Calculated properties

Calculations on the (100) surface of TiPdNiAu (I-4m2) (11.5 Å film) with optB86b-vdW yield an average DOS within approximately ±0.2 eV of the Fermi level of 0.712 states/eV per atom.

With DFT (PBEsol), we obtain for Mg2Sc2Cu (No. 139) an average DOS within approximately ±0.2 eV of the Fermi level of 0.874 states/eV per atom, a G_Hill of 29.16 GPa, a Young's modulus E in the Hill approximation of 74.73 GPa, a C11 of 95.25 GPa, a C12 of 37.87 GPa and a C13 of 49.01 GPa.

With r2SCAN meta-GGA, we obtain for ZrTa2Fe3 (P4/mmm) an average DOS within approximately ±0.2 eV of the Fermi level of 0.631 states/eV per atom, a spin polarisation in the vicinity of the Fermi level of 41.53 % and a maximum site-projected spin moment of 1.443 Bohr magnetons.

With HSEsol+SOC, we obtain for the MoRuGe (11-20) surface (No. 187) (10.5 Å film) an average DOS within approximately ±0.2 eV of the Fermi level of 0.537 states/eV per atom.

With HSE06 hybrid DFT, we obtain for the YHf4Ru5 (110) surface (No. 123) (9.1 Å film) an average DOS within approximately ±0.2 eV of the Fermi level of 0.509 states/eV per atom.

Calculations on a sheet of Ti2Mo3S10 (Cm) (2 layers) with rVV10 yield an average DOS within approximately ±0.2 eV of the Fermi level of 0.365 states/eV per atom.

Calculations on a (10-10) film of Ca3IrAl3Si2 (about 12 Å thick (on the ordered crystal's own axes), with Sr for the outermost Ca) with HSE06 hybrid DFT yield an average DOS within approximately ±0.2 eV of the Fermi level of 0.460 states/eV per atom.

With mBEEF, we obtain for a 2D form of SnMoSe4 (No. 8) (2 layers) an average DOS within approximately ±0.2 eV of the Fermi level of 0.363 states/eV per atom.

Calculations on Rb2TcCl2Br4 (No. 139) with optB86b-vdW yield an average DOS within approximately ±0.2 eV of the Fermi level of 1.366 states/eV per atom.

With LDA+SOC, we obtain for a (001) surface slab of Ta2W3 (about 8 Å thick ({100} on the underlying cubic axes)) an average DOS within approximately ±0.2 eV of the Fermi level of 1.168 states/eV per atom.

With WC, we obtain for the Cu2Ge (001) surface (No. 129) (11.9 Å film) (remark: doubtful) an average DOS within approximately ±0.2 eV of the Fermi level of 0.374 states/eV per atom.

Calculations on LaRh2SbAs (P4/nmm) with DFT-LDA yield an average DOS within approximately ±0.2 eV of the Fermi level of 0.699 states/eV per atom.

With r2SCAN meta-GGA, we obtain for a (110) surface slab of Au2Al (about 8 Å thick, with In for the outermost Al) an average DOS within approximately ±0.2 eV of the Fermi level of 0.347 states/eV per atom.

With r2SCAN+SOC, we obtain for the tetragonal tungsten monoboride (100) surface (4.7 Å film) an average DOS within approximately ±0.2 eV of the Fermi level of 0.535 states/eV per atom.

With OFR2, we obtain for the AgCu2Al2 (100) surface (No. 127) (10.7 Å film) an average DOS within approximately ±0.2 eV of the Fermi level of 0.237 states/eV per atom.

Calculations on a (100) surface slab of PdAu4Ag3 (about 10 Å thick ({110} on the underlying tetragonal axes), with Cd for the outermost Ag) with HISS (remark: doubtful) yield an average DOS within approximately ±0.2 eV of the Fermi level of 0.220 states/eV per atom.

With DFT-LDA, we obtain for a (10-10) surface slab of Sc3IrGa2Al3 (about 12 Å thick (on the ordered crystal's own axes), with In for the outermost Ga) an average DOS within approximately ±0.2 eV of the Fermi level of 0.775 states/eV per atom.

Calculations on Zr6InC (No. 148) with r2SCAN meta-GGA yield an average DOS within approximately ±0.2 eV of the Fermi level of 0.904 states/eV per atom.

Calculations on the BaNiCu2 (11-20) surface (No. 160) (6.3 Å film) with MS0 yield an average DOS within approximately ±0.2 eV of the Fermi level of 0.555 states/eV per atom.

Calculations on Cu2Zn3 (Fdd2) with vdW-DF-cx yield an average DOS within approximately ±0.2 eV of the Fermi level of 0.228 states/eV per atom.

With rVV10+SOC, we obtain for a 2D form of MnAsSe4 (No. 12) (1 layer) an average DOS within approximately ±0.2 eV of the Fermi level of 0.342 states/eV per atom, a maximum site-projected spin moment of 2.722 Bohr magnetons and a maximum absolute local orbital moment of 0.031 Bohr magnetons.

With SOGGA, we obtain for the (0001) surface of Pd3Ag (P63/mmc) (4.6 Å film) an average DOS within approximately ±0.2 eV of the Fermi level of 1.414 states/eV per atom.

With r2SCAN meta-GGA, we obtain for the Ti3MoGa2 (010) surface (No. 65) (12.9 Å film) an average DOS within approximately ±0.2 eV of the Fermi level of 0.716 states/eV per atom.

Calculations on MgPb2Sn2S5 (No. 160) with DFT-LDA yield an average DOS within approximately ±0.2 eV of the Fermi level of 0.016 states/eV per atom.

With MS0, we obtain for the YZrAs (100) surface (No. 129) (8.1 Å film) an average DOS within approximately ±0.2 eV of the Fermi level of 1.103 states/eV per atom.

Calculations on the Sc5CO5 (100) surface (No. 12) (4.7 Å film) with HSEsol yield an average DOS within approximately ±0.2 eV of the Fermi level of 0.167 states/eV per atom.

With r2SCAN+SOC, we obtain for the Pd3Ge (010) surface (No. 62) (3.9 Å film) an average DOS within approximately ±0.2 eV of the Fermi level of 0.504 states/eV per atom.

With DFT (PBEsol), we obtain for the (10-10) surface of Mg3Y3PtPd2 (P-62m) (12.6 Å film) an average DOS within approximately ±0.2 eV of the Fermi level of 0.839 states/eV per atom.

Calculations on the (100) surface of Hf4AlP (I422) (9.8 Å film) with DFT-LDA yield an average DOS within approximately ±0.2 eV of the Fermi level of 0.677 states/eV per atom.

With HISS, we obtain for EuC2 (europium dicarbide) (No. 139) an average DOS within approximately ±0.2 eV of the Fermi level of 0.305 states/eV per atom, a spin polarisation in the vicinity of the Fermi level of 89.13 % and a maximum site-projected spin moment of 6.760 Bohr magnetons.

Calculations on the Ti2MoGe2Si4 (001) surface (No. 21) (13.1 Å film) with DFT (PBEsol) yield an average DOS within approximately ±0.2 eV of the Fermi level of 0.656 states/eV per atom.

Calculations on WMoVSe6 (No. 8) with r2SCAN meta-GGA yield an average DOS within approximately ±0.2 eV of the Fermi level of 0.115 states/eV per atom, a spin polarisation in the vicinity of the Fermi level of -53.30 % and a maximum site-projected spin moment of 0.913 Bohr magnetons.